reaction SiHCl(g) + e⁻ → SiCl⁻(g) + H(g) by B2GP-PLYP-D3(BJ)//ωB97X-D3(BJ) (remark: not checked against measurements) -> thermodynamic threshold energy at 0 K 1.84 eV
aqueous conversion of [MnCl2(H2O)4] (octahedral, sextet) to [MnCl2(H2O)2] (tetrahedral, sextet), mass-balanced with liquid-phase water by LC-ωPBE-D3(BJ)/SMD//B3LYP-D4 with no outer waters (remark: not checked against measurements) -> ΔG°(25 °C) -5.9 kJ/mol